- cubic NbRhPb in F$\bar{4}$3m, #216: vdW-DF-cx mean atomic volume 20.3 Å³/atom
- rhombohedral ordered CdS$_{0.2}$Te$_{0.8}$ in R3m, #160, under uniaxial strain of -1.6% in the [1$\bar{1}$00] direction: PBEsol elastic strain energy 1.041 meV atom⁻¹, uniaxial tensile stress (negative in compression) -0.644 GPa
- trigonal KNaSbH in P3m1, #156: r²SCAN static ε$_r$ 11.4
- tetragonal YRhCoP$_2$ in I$\bar{4}$m2, #119: PBEsol (remark: not the ground state) polycrystalline transverse sound velocity 3.405 km s⁻¹, elastic-constant Debye temperature T$_D$ 465.4 K
- monoclinic AgZnScSe$_3$ in Cm, #8: vdW-DF-cx theoretical VBM–CBM gap 1.26 eV
- Au2S in Pn-3m, at 4 GPa: HSE06 theoretical VBM–CBM gap 2.75 eV
- tetragonal Na$_2$HgSiS$_4$ in I$\bar{4}$2m, #121, under uniaxial strain of -4.5% in the [110] direction: PET-OMAD-S (machine-learned potential) lowest ω$_{opt}$(Γ) (< 0 if imaginary) 30.80 cm-1
- AgNi2AlO4 in I-42m, +2.4% biaxial strain in the (110) plane, other dimensions held: PBEsol+DMFT largest local d moment surviving at long times in the paramagnet 1.918 μB, largest instantaneous d-shell magnetic moment 1.944 μB
- rhombohedral Si$_2$S$_3$ in R$\bar{3}$m, #166: SCAN+rVV10 mean atomic volume 17.5 Å³/atom
- orthorhombic PbGe$_2$S$_6$ in Fdd2, #43: PBEsol (remark: without LO-TO splitting) top zone-centre optical mode 418 cm-1
- V2CrMo2 in I4mm: BEEF-vdW mean atomic volume 14.0 Å³/atom
- rhombohedral CaScS$_2$ in R$\bar{3}$m, #166: SCAN (remark: doubtful: it includes the strain energy of another functional's geometry) formation enthalpy -2.28 eV atom⁻¹
- orthorhombic In$_3$AlP$_3$Sb in Pmm2, #25: HSE06 mean atomic volume 26.4 Å³/atom
- orthorhombic Mg$_3$Hf$_2$ZrIr$_3$Al$_3$ in Imm2, #44: LDA (remark: doubtful: it includes the strain energy of another functional's geometry) ΔE$_{mix}$ vs. F$\bar{4}$3m MgZrIrAl and F$\bar{4}$3m MgHfIrAl -0.117 meV atom⁻¹
- tetragonal Rh$_2$AgGa$_3$ in P4/mmm, #123: PBEsol c$_{33}$ 154.9 GPa, c$_{44}$ 41.56 GPa, ħω_p (directional average) 4.176 eV, Drude ħω_p (ab-plane component) 3.963 eV, bare c-axis plasma frequency ω$_p$,c 4.571 eV, direction-averaged ρλ 16.96 10⁻¹⁶ Ω m²
- Ca2HfOS3 in Immm: LAK electron band mass 0.51 m_e